Q: What does DFT-r2SCAN give for Sn4PbGe3Se2Te6 (#6) (remark: doubtful: it includes the strain energy of another functional's geometry)?
A: The ΔE_f is -0.2 eV/atom.

Task: estimate the DFT-r2SCAN result for HfSc3Ru6Ni2 (#160).
Answer: ΔE_f -0.4 eV/atom

Task: estimate the DFT-HSE06 result for Al2BN2As (#156) (remark: doubtful: it includes the strain energy of another functional's geometry).
Answer: ΔE_f -0.7 eV/atom

Q: What does mBEEF give for ordered Mg3Ga0.5Al0.5 (#123) (remark: doubtful: it includes the strain energy of another functional's geometry)?
A: The ΔE_f is 0.0 eV/atom.

Q: What does PET-OMat-S (machine-learned potential) give for La3Co2N6 (#139)?
A: The ΔE_f is -0.7 eV/atom.

Task: estimate the PET-OMat-S (machine-learned potential) result for Cu3PtZn (#15).
Answer: ΔE_f -0.2 eV/atom

Task: estimate the PET-MAD-S 1.6 (machine-learned potential) result for P13C2 (R-3m).
Answer: ΔE_f 0.8 eV/atom

Q: What does BEEF-vdW give for MgCoAu2B (P4/mmm)?
A: The ΔE_f is 0.0 eV/atom.

Q: What does DFT-r2SCAN give for AgAlSiTe4 (I-4)?
A: The ΔE_f is -0.3 eV/atom.

Task: estimate the DFT-HSE06 result for ordered Sn0.5Ge0.5O2 (#82).
Answer: ΔE_f -1.6 eV/atom

Task: estimate the PET-OMAD-S (machine-learned potential) result for Au4Sn (#87).
Answer: ΔE_f -0.1 eV/atom

Q: What does DFT-HSE06 give for AuCu2Al (#216) (remark: doubtful: it includes the strain energy of another functional's geometry)?
A: The ΔE_f is -0.3 eV/atom.

Task: estimate the DFT-HSE06 result for Si3CS8 (#5).
Answer: ΔE_f -0.3 eV/atom

Task: estimate the DFT-HSE06 result for EuCuTeF (#129).
Answer: ΔE_f -2.1 eV/atom

Q: What does DFT (LDA) give for GeBi2Te4 (I-4m2)?
A: The ΔE_f is 0.0 eV/atom.
Experimentally, GeBi2Te4 (R-3m) has a formation enthalpy of -114 kJ/mol.

Q: What does SG4 give for ScAgZn6 (#65) (Cmmm ordering) (remark: doubtful: it includes the strain energy of another functional's geometry)?
A: The ΔE_f is -0.1 eV/atom.

Q: What does MS1 give for LaBrClI (#2) (remark: doubtful: it includes the strain energy of another functional's geometry)?
A: The ΔE_f is -2.1 eV/atom.

Task: estimate the DFT-PBEsol result for Pb4Sn3Te7 (R3m).
Answer: ΔE_f -0.3 eV/atom

Task: estimate the DFT-r2SCAN result for Nb3SnO6 (#182).
Answer: ΔE_f -2.4 eV/atom

Task: estimate the vdW-DF result for Hg2ZnSeTe2 (#156).
Answer: ΔE_f -0.3 eV/atom

Q: What does PET-OMat-S (machine-learned potential) give for ordered PbMg3Se2Te1.5S0.5 (#42)?
A: The ΔE_f is -0.9 eV/atom.

Q: What does DFT-HSE06 give for SrHgF4 (Cmcm)?
A: The ΔE_f is -2.7 eV/atom.

Q: What does rev-vdW-DF2 give for ZrSiC2 (#160)?
A: The ΔE_f is 0.3 eV/atom.

Q: What does DFT-PBEsol give for La2Ni4RhB4 (#69)?
A: The ΔE_f is -0.4 eV/atom.